According to vdW-DF2, Mo₂RhCu (space group #123) has a ΔHf of 0.1 eV/atom.

According to optB86b-vdW, MgAu2Sn (space group Pm) (remark: doubtful: it includes the strain energy of another functional's geometry) has a ΔHf of -0.4 eV/atom.